formula; symmetry; case; functional; surface energy σ [J m⁻²]
Pt₃V₂; I4/mmm; (110) surface, film thickness 7.6 Å; DFT-r2SCAN; 2.72